Computed values

| compound | system | functional | remark | result |
|---|---|---|---|---|
| Hacac(ads) on Co(0001) | Hacac: acetylacetone (enol) | detailed balance with unit sticking on rev-vdW-DF2 | this method missed its lab check on binding energies | base-10 logarithm of the desorption rate constant in s⁻¹ at 200 °C 7.3; base-10 logarithm of the desorption rate constant in s⁻¹ at 300 °C 9.3; base-10 logarithm of the desorption rate constant in s⁻¹ at 400 °C 10.7 |
| gas-phase dissociation SiEtF → SiF + C2H5 | - | CCSD(T)//ωB97X-D3(BJ) | not checked against measurements | bond cleavage energy at 0 K 3.03 eV |